DFT results

* SnSi3 (tin silicide) [P1], neutral Sn vacancy (VSn) (site 2 of 2), supercell of 32 atoms: DFT-r2SCAN average outward movement of the atoms coordinating the defect site -0.340 angstrom, maximum host-atom displacement 0.525 angstrom
* KNa2AcI6 [R3], neutral Ac-on-Na antisite (site 1 of 2), 30-atom cell: DFT-r2SCAN average outward movement of the atoms coordinating the defect site 0.116 angstrom, maximum host-atom displacement 0.581 angstrom
* La2Y2O (lanthanum yttrium oxide) [P4/mmm], neutral Y antisite on the La site (YLa), supercell of 30 atoms: DFT-r2SCAN average outward movement of the atoms coordinating the defect site -0.206 angstrom, maximum host-atom displacement 0.206 angstrom
* intermetallic TaNbW6 [P4/mmm], neutral Ta vacancy (VTa), supercell of 32 atoms: DFT-r2SCAN average outward movement of the atoms coordinating the defect site -0.056 angstrom, maximum host-atom displacement 0.056 angstrom
* SnGeTe2 [Pm], neutral Ge antisite on the Sn site (GeSn) (site 2 of 2), supercell of 32 atoms: DFT-PBEsol average outward movement of the atoms coordinating the defect site -0.088 angstrom, maximum host-atom displacement 0.124 angstrom
* Sc2Rh5AlB2 [P4/mbm], neutral Rh-on-Al antisite, 40-atom cell: DFT-r2SCAN average outward movement of the atoms coordinating the defect site 0.016 angstrom, maximum host-atom displacement 0.047 angstrom
* Ba4Ni [Fdd2], neutral Ba vacancy (13-fold site), 30-atom cell: DFT-r2SCAN average outward movement of the atoms coordinating the defect site 0.222 angstrom, maximum host-atom displacement 0.226 angstrom
* Sn4S3SeTe4 [P3m1], neutral Se-on-S antisite (site 3 of 3), 36-atom cell: r2SCAN+D3(BJ) average outward movement of the atoms coordinating the defect site 0.041 angstrom, maximum host-atom displacement 0.041 angstrom
* Cu6MoO8 (copper molybdenum oxide) [Pm-3], neutral Mo antisite on the Cu site (MoCu), supercell of 30 atoms: DFT-r2SCAN (remark: doubtful) average outward movement of the atoms coordinating the defect site 0.017 angstrom, maximum host-atom displacement 0.064 angstrom
* Ag2HgBr4 (silver mercury bromide) [I-42m], neutral Ag vacancy (VAg), supercell of 35 atoms: DFT-r2SCAN average outward movement of the atoms coordinating the defect site -0.189 angstrom, maximum host-atom displacement 0.225 angstrom
* Sc2NbB6 (scandium niobium boride) [P6/mmm], neutral Nb antisite on the Sc site (NbSc), supercell of 27 atoms: DFT-r2SCAN average outward movement of the atoms coordinating the defect site -0.004 angstrom, maximum host-atom displacement 0.009 angstrom
* intermetallic SrYPt2Ga2 [C2/m], neutral Sr vacancy (VSr), supercell of 24 atoms: DFT-r2SCAN average outward movement of the atoms coordinating the defect site -0.011 angstrom, maximum host-atom displacement 0.110 angstrom